NaMnTe2 (space group Pc) by r2SCAN -> density ρ 4.48 g/cc, decomposition energy ΔE_d (compound minus competing phases) 167 meV per atom, cohesive energy 2.80 eV/atom, electronic DOS g(E_F) 0.17 per eV per atom; vs measured: NaMnTe2 (P3m1): density 4.068 g/cm³ (single crystal, X-ray density, single-crystal X-ray diffraction)
ScTiB4 (space group P6/mmm, no. 191), spin-orbit: if heavy by r2SCAN -> r2SCAN resistivity of a square wire of width 8 nm at 300 K, including any spin-orbit correction 17.9 micro-ohm cm